Q: What does DFT (r2SCAN) give for a neutral Nb-on-Al antisite (site 2 of 2) in D022 NbAl3 (I4/mmm) (36-atom cell)?
A: The average displacement of first-nearest-neighbor atoms away from the defect site is 0.005 Å and the largest displacement of a host atom is 0.047 Å.

Q: What does DFT (r2SCAN) give for a neutral Fe vacancy in TiFe6Sn6 (P6/mmm) (39-atom cell) (remark: not the ground state)?
A: The average displacement of first-nearest-neighbor atoms away from the defect site is -0.028 Å and the largest displacement of a host atom is 0.122 Å.

Task: estimate the DFT (r2SCAN) result for the neutral V<sub>Pt</sub> defect (site 2 of 2) in Pt<sub>4</sub>AgZn<sub>5</sub> (P4/mmm, tetragonal) (supercell of 40 atoms).
Answer: average displacement of first-nearest-neighbor atoms away from the defect site -0.032 Å and largest displacement of a host atom 0.095 Å

Q: What does DFT (r2SCAN) give for the neutral V<sub>Si</sub> defect (next to 1 C) in Si<sub>4</sub>C<sub>3</sub>Sn (R3m, rhombohedral) (supercell of 32 atoms) (remark: doubtful: the result may have an error that comes from the set-up or the analysis)?
A: The average displacement of first-nearest-neighbor atoms away from the defect site is -0.091 Å.

Task: estimate the DFT (r2SCAN) result for the neutral V<sub>B</sub> defect in Fe<sub>4</sub>Co<sub>3</sub>NiB<sub>4</sub> (Amm2, orthorhombic) (supercell of 36 atoms).
Answer: average displacement of first-nearest-neighbor atoms away from the defect site -0.013 Å and largest displacement of a host atom 0.083 Å

Task: estimate the DFT (r2SCAN) result for the neutral V<sub>Au</sub> defect in Ti<sub>2</sub>MoAu (Fm-3m, cubic) (supercell of 32 atoms).
Answer: average displacement of first-nearest-neighbor atoms away from the defect site -0.134 Å and largest displacement of a host atom 0.134 Å

Task: estimate the DFT (r2SCAN) result for the neutral V<sub>Pt</sub> defect (site 2 of 5) in HfMn<sub>3</sub>Pt<sub>12</sub> (P4/mmm, tetragonal) (supercell of 32 atoms).
Answer: average displacement of first-nearest-neighbor atoms away from the defect site -0.035 Å and largest displacement of a host atom 0.054 Å

Task: estimate the DFT (r2SCAN) result for the neutral In<sub>Sb</sub> defect (next to 3 Ga and 1 In) in InGa<sub>7</sub>P<sub>6</sub>Sb<sub>2</sub> (Pm, monoclinic) (supercell of 32 atoms).
Answer: average displacement of first-nearest-neighbor atoms away from the defect site 0.011 Å and largest displacement of a host atom 0.105 Å

Task: estimate the DFT (r2SCAN) result for the neutral V<sub>In</sub> defect in LaAu<sub>3</sub>In<sub>4</sub> (P4/mmm, tetragonal) (supercell of 32 atoms).
Answer: average displacement of first-nearest-neighbor atoms away from the defect site 0.037 Å and largest displacement of a host atom 0.126 Å

Task: estimate the DFT (r2SCAN) result for the neutral V<sub>Cu</sub> defect (site 3 of 3) in YZr<sub>2</sub>Cu<sub>9</sub> (R-3m, rhombohedral) (supercell of 36 atoms).
Answer: average displacement of first-nearest-neighbor atoms away from the defect site -0.039 Å and largest displacement of a host atom 0.229 Å

Q: What does DFT (r2SCAN) give for the neutral V<sub>Y</sub> defect (14-fold site) in Y<sub>3</sub>NbRu<sub>4</sub> (P4/mmm, tetragonal) (supercell of 32 atoms)?
A: The average displacement of first-nearest-neighbor atoms away from the defect site is -0.021 Å and the largest displacement of a host atom is 0.130 Å.

Q: What does DFT (r2SCAN) give for a neutral In vacancy (site 3 of 8) in In8P3As5 (R3m) (48-atom cell)?
A: The average displacement of first-nearest-neighbor atoms away from the defect site is -0.070 Å and the largest displacement of a host atom is 0.122 Å.

Q: What does DFT (r2SCAN) give for the neutral V<sub>Y</sub> defect (12-fold site) in Y<sub>4</sub>O (Pm-3m, cubic) (supercell of 35 atoms)?
A: The average displacement of first-nearest-neighbor atoms away from the defect site is -0.017 Å and the largest displacement of a host atom is 0.212 Å.

Q: What does DFT (r2SCAN) give for the neutral S<sub>Cu</sub> defect in Tl<sub>2</sub>Cu<sub>2</sub>ZrS<sub>4</sub> (C2/m, monoclinic) (supercell of 27 atoms)?
A: The average displacement of first-nearest-neighbor atoms away from the defect site is 0.173 Å and the largest displacement of a host atom is 1.022 Å.

Q: What does DFT (r2SCAN) give for a neutral Ba vacancy in Ba3Co4Ge4 (I-43m) (33-atom cell)?
A: The average displacement of first-nearest-neighbor atoms away from the defect site is -0.152 Å and the largest displacement of a host atom is 0.239 Å.

Q: What does DFT (r2SCAN) give for a neutral Al-on-Pt antisite (8-fold site) in Y2TiPt3Al4 (P-4m2) (30-atom cell)?
A: The average displacement of first-nearest-neighbor atoms away from the defect site is 0.037 Å and the largest displacement of a host atom is 0.071 Å.

Q: What does DFT (r2SCAN) give for a neutral Au vacancy (site 2 of 2) in MgAu6Ag (P-6m2) (24-atom cell)?
A: The average displacement of first-nearest-neighbor atoms away from the defect site is -0.049 Å and the largest displacement of a host atom is 0.102 Å.

Task: estimate the DFT (r2SCAN) result for the neutral V<sub>Zr</sub> defect (site 1 of 3) in Zr<sub>10</sub>Si<sub>7</sub> (P-31m, trigonal) (supercell of 34 atoms).
Answer: average displacement of first-nearest-neighbor atoms away from the defect site 0.011 Å and largest displacement of a host atom 0.189 Å

Task: estimate the DFT (r2SCAN) result for the neutral V<sub>Te</sub> defect (next to 2 Cd and 2 Zn) in CdZn<sub>3</sub>Te<sub>4</sub> (Pmm2, orthorhombic) (supercell of 32 atoms).
Answer: average displacement of first-nearest-neighbor atoms away from the defect site -0.158 Å and largest displacement of a host atom 0.856 Å

Q: What does DFT (r2SCAN) give for the neutral Ta<sub>Ir</sub> defect in Hf<sub>2</sub>TaIr (P4/mmm, tetragonal) (supercell of 32 atoms)?
A: The average displacement of first-nearest-neighbor atoms away from the defect site is 0.038 Å and the largest displacement of a host atom is 0.087 Å.

Task: estimate the DFT (r2SCAN) result for a neutral Ni vacancy (next to 4 Fe, 4 Mn and 4 Ni) in Mn2Fe3Ni3 (P4mm) (32-atom cell).
Answer: average displacement of first-nearest-neighbor atoms away from the defect site 0.001 Å and largest displacement of a host atom 0.043 Å

Q: What does DFT (r2SCAN) give for the neutral V<sub>In</sub> defect in Sc<sub>4</sub>Ir<sub>2</sub>In (R-3m, rhombohedral) (supercell of 49 atoms)?
A: The average displacement of first-nearest-neighbor atoms away from the defect site is -0.073 Å and the largest displacement of a host atom is 0.362 Å.

Q: What does DFT (PBEsol) give for the neutral V<sub>B</sub> defect in Sc<sub>2</sub>Co<sub>6</sub>B (Fm-3m, cubic) (supercell of 36 atoms)?
A: The average displacement of first-nearest-neighbor atoms away from the defect site is -0.181 Å and the largest displacement of a host atom is 0.181 Å.

Task: estimate the DFT (r2SCAN) result for the neutral Co<sub>Pd</sub> defect in TiCoPdGa (I-4m2, tetragonal) (supercell of 32 atoms).
Answer: average displacement of first-nearest-neighbor atoms away from the defect site -0.056 Å and largest displacement of a host atom 0.095 Å